crystal & space group & case & functional & remark & result \\
\hline
wurtzite InN & - & P at the N position ($\mathrm{P_{N}}$), uncharged & r2SCAN & - & smallest eigenvalue of the on-site force-constant matrix of P 14.4 eV/Å²; on-site force constant of P along the intermediate principal axis 14.6 eV/Å²; on-site spring constant k$_{max}$ of phosphorus in the direction of greatest stiffness 14.6 eV/Å² \\
amorphous Al$_2$O$_3$ film on amorphous InGa$_3$Zn$_2$O$_8$ & - & O atom (bonded to 3 Al at 1.77 to 2.01 Å; 4.1 Å from the defect's centre; 4.1 Å into the amorphous Al2O3 from the interface) at an O vacancy (charge +2; 5.2 Å into the amorphous Al2O3 from the interface) in a stack & r2SCAN ΔSCF on HSE06 geometries & atoms' shifts narrowly missed their lab check; one small model of the interface; includes this model's interface dipole & O 1s CLS vs. mean BE inside defect-free a-InGa$_3$Zn$_2$O$_8$ 0.69 eV \\
H interstitial near the Al$_2$O$_3$/GaN(0001) interface & - & 5.1 Å into the amorphous Al2O3 from interface 1, the Ga face, (0001), of GaN against Al2O3, bonded to 1 O at charge +1, bonded to 1 Al at charge -1, Fermi level at the VBM of GaN, against H2 molecules & r2SCAN & one site in one model; includes a wider rearrangement of the stack; not checked against measurements & ΔE$_f$, charge state +1 -2.08 eV \\
amorphous indium gallium oxide (1:5 In:Ga) with one O replaced by Cl & - & site: O, original bonds: O–Ga 1.85 Å, O–Ga 1.86 Å, O–In 2.18 Å & HISS & a learned potential made the glass; not checked against measurements; one site in one model & energy change on filling the oxygen vacancy from ½Cl$_2$ (charge 0 before and +1 after, Fermi level at the conduction band edge, negative if favourable) -1.15 eV; energy change on filling the oxygen vacancy from ½Cl$_2$ (charge +2 before and +1 after, Fermi level at the conduction band edge, negative if favourable) -3.75 eV \\
the gas-phase dissociation InCpMe → InCp + CH3 & - & - & B2GP-PLYP-D3(BJ)//ωB97X-D3(BJ) & not checked against measurements & D_0 0.09 eV \\
L1₁-ordered PtCu & - & monocrystalline with (10-10) top facet, current flow in the plane of that facet and normal to [-12-10], zero surface specularity & r2SCAN + a Boltzmann size-effect model & not checked against measurements; its bulk resistivity comes from a calculation that missed its lab check & thin-film resistivity at 295 K and 5 nm thickness 21.9 micro-ohm cm; thin-film resistivity at 295 K and 10 nm thickness 13.6 micro-ohm cm; thin-film resistivity at 295 K and 20 nm thickness 9.19 micro-ohm cm \\
single H atom inserted into amorphous Ni$_{50}$Zr$_{50}$ & - & one supercell, highest-energy transition state of the easiest percolating path, with Zr atoms at 1.93, 1.96 and 1.97 Å & r2SCAN & a learned potential made the glass & partial charge on hydrogen from Bader analysis -0.69 e; approximate partial volume of H 2.6 Å3; maximum host-atom displacement (Ni atom) 0.26 Å \\
alpha-quartz SiO$_2$ & No. 154 & Pt interstitial ($\mathrm{Pt_{i}}$), charge -1, spin 1/2, about C1 symmetry, nucleus: O with 2 Si at 1.61 to 1.72 Å, 2.84 Å from the atom with the most spin & r2SCAN on HSE06 geometries & this charge is never the stable one; in a test radical the isotropic part was over 25% off the all-electron value & isotropic hyperfine parameter a for ¹⁷O -19.1 MHz; A$_{dip}$(¹⁷O) (A∥ = A$_{iso}$ + 2A_dip) -7.34 MHz \\